Calculated properties

compound & space group & case & theory & remark & isotropic hyperfine parameter a(⁶⁹Ga) [MHz] & axial hyperfine coupling constant b of ⁶⁹Ga (with A∥ = a + 2b) [MHz] \\
\hline
wurtzite GaN & P63mc & interstitial F, charge 0, spin 1/2, about Cs symmetry, nucleus: Ga with 4 N at 1.88 to 1.95 Å, 1.88 Å from the atom with the most spin & DFT-HSE06 & this charge is never the stable one; the isotropic part lacks core polarization & -106 & 2.29 \\
InGaZnO4 & P2/m & antisite gallium on the zinc sublattice neighboring a substitutional nitrogen impurity at the oxygen site, Ga and Zn ordered in rows, charge +1, spin 1/2, on the O site with 2 Ga and 2 Zn at a mean 2.03 Å, about Cs symmetry, nucleus: Ga with 4 O at 1.87 to 2.17 Å and 1 N at 1.96 Å, 1.96 Å from the atom with the most spin, mean of 2 alike & DD-PBE0 on HSE06 geometries & the isotropic part lacks core polarization & -106 & -1.49 \\
beta-Ga2O3 & C2/m & Al on Ga's site next to interstitial O, charge -1, spin 1/2, on the Ga site with 6 O at a mean 2.00 Å, about C1 symmetry, nucleus: Ga with 6 O at 1.93 to 2.19 Å, 2.49 Å from the atom with the most spin & DFT-HSE06 & this charge is never the stable one; the isotropic part lacks core polarization & -38.5 & -1.10 \\